Calculated properties

Compound & System & Method & Remark & Result \\
\hline
the aqueous equilibrium [TeOF2(OH)3]⁻ ⇌ [TeO2F2(OH)2]²⁻ + H⁺ & - & ωB97M-V/SMD//B3LYP-D4 with 12 explicit outer waters & this method missed its lab check; the method's mean absolute error on like measurements is 1.6 log units & negative base-10 logarithm of the acid dissociation constant at 25 °C 5.1; standard Gibbs free energy of reaction at 25 °C 29.1 kJ mol⁻¹ \\
five-coordinate site of α-AlF3(01-12) & reaction Al* + 3 F* + 2 SiI4(g) → Al vacancy + AlFI2(g) + 2 SiFI3(g) at a top Al atom (originally bonded to 5 F), 1.92 nm^2 surface supercell & rev-vdW-DF2//r2SCAN+rVV10 & r2SCAN+rVV10 missed its lab check on which materials etch & overall reaction energy per atom removed 4.44 eV \\
a regular Si-Si bond with added 2 H near the interface of SiO2 on Si(001) & 0.2 Å into the amorphous SiO2 from interface 2 & HSE06 hybrid DFT & one site in one model; not checked against measurements & Eb relative to 2 free H atoms (positive if bound), at fixed charge q = 0 4.03 eV; binding energy (positive if bound) relative to 2 free H atoms (Fermi level at the VBM of Si) 4.03 eV; binding energy (positive if bound) relative to 2 free H atoms (Fermi level at mid-gap of Si) 4.03 eV; binding energy (positive if bound) relative to 2 free H atoms (Fermi level at the CBM of Si) 4.03 eV \\
near-interface O vacancy in the nitrided SiO2/4H-SiC system on the polar (0001) and (000-1) faces & 4.3 Å into the amorphous SiO2 from interface 2, the C face, (000-1), of 4H-SiC against nitrided SiO2, at a site bonded to 2 Si, Fermi level at the VBM of 4H-SiC, against O2 molecules & HISS & one site in one model; not checked against measurements & E^f (q = +1) 6.48 eV; E^f (q = 0) 6.16 eV \\
gas-phase dissociative electron attachment e⁻ + AlBr3(SMe2) → AlBr2(SMe2)⁻ + Br & - & r2SCAN-D4//ωB97X-D3(BJ) & not checked against measurements & thermodynamic energy threshold E_thr at 0 K 2.88 eV \\
gas-phase reaction Zr(MeCp)2Me(OMe) + NH3 → Zr(MeCp)Me(NH2)(OMe) + MeCpH & - & CCSD(T)//PBE0-D3(BJ) & not checked against measurements; the barrier from the reactants' complex may be much higher & one-step enthalpic barrier at 298 K, measured from the isolated reactants 147.2 kJ mol⁻¹ \\
reaction AlHCl2(a) → AlCl2(a) + H(a) on Al-terminated γ-TiAl(110) & - & RPBE//rev-vdW-DF2 & - & forward activation barrier from the adsorbed reactant 0.21 eV; transition-state energy relative to the gas-phase reactant -1.13 eV \\
a-InGaO (In:Ga = 1:2) & O atom (bonded to 3 Ga at 1.88 to 1.89 Å), defect-free quenched configuration #1 & r2SCAN meta-GGA & such values missed their lab check; a learned potential made the glass & ¹⁷O NMR quadrupolar coupling parameter C_Q 6.38 MHz; η (EFG) 0.27 \\
aniline adsorbed on bare RuO2(110) & adsorbed without dissociation, 0.85/nm² & r2SCAN+rVV10 & the slab's magnetism is unchecked; the slab's magnetism is probably much exaggerated & closest bonding distance of adsorbate C to surface Ru 2.62 angstrom; closest bonding distance of adsorbate N to surface Ru 2.20 angstrom; closest H···O hydrogen-bonding contact, adsorbate N-H as donor 2.06 angstrom; largest change in d(C–N) from the free to the adsorbed molecule 0.040 angstrom; largest change in d(N–H) from the free to the adsorbed molecule 0.021 angstrom; largest Δd(C-C) on adsorption 0.014 angstrom \\
transition state for diffusion of C into the Si-terminated tetragonal WSi2(112) surface & 1.2 C/nm², most stable subsurface site at depth ≤ 2.15 Å ↔ most stable site at depth 2.15–4.3 Å & rev-vdW-DF2 & the saddle leads to a state with a displaced host atom & maximum host-atom displacement 0.83 angstrom; lattice distortion energy of the host 1.99 eV \\
ferroelectric Pca2_1 Hf0.5Zr0.5O2(001) film sandwiched between Ir(110) electrodes under short-circuit conditions & idealized single-domain stack with sharp interfaces, ordered alloy film of 8 cation planes, its in-plane lattice imposed on cubic close-packed Ir, polarization taken as the change from cubic fluorite & LDA on r2SCAN+rVV10 geometries & the same calculation in HSE06 missed its lab check & conduction-band offset from the electrode Fermi level (P away from the interface) 1.91 eV; Φn (P pointing toward the interface) 2.00 eV; Schottky barrier for holes ΦBp (P away from the contact) 2.08 eV; Φp (P pointing toward the interface) 1.99 eV \\
monoclinic HfO2, space group P21/c, with Sn substituted on 6.25% of the cation sublattice & in-plane cell vectors of the polar phase's (111) plane scaled by 0% biaxial strain, own orientation of lowest energy, one special quasi-random Hf30Sn2O64 cell & r2SCAN+rVV10 & the monoclinic phase is strongly distorted & effective CN of Sn 5.9; mean bond length at Sn sites 2.070 angstrom; effective CN of Hf 6.2; mean bond length at Hf sites 2.112 angstrom; effective CN of O 3.2; mean bond length at O sites 2.113 angstrom \\